| formula | space group | system | theory | remark | E_vac − EF [eV] |
|---|---|---|---|---|---|
| MoIr2Al | P4/mmm | (110) surface, slab thickness = 8.0 Å | rev-vdW-DF2 | - | 5.02 |
| UAl3 (uranium trialuminide) | Pm-3m | (111) surface, slab thickness = 9.7 Å | r2SCAN | not the ground state; doubtful | 3.52 |
| Mo2ReS5Te | Cm | nanosheet, 1-layer-thick film | MS-PBEl | doubtful | 4.54 |
| RuIr3 | R-3m | (11-20) surface, 4.0 Å film | TM | - | 4.79 |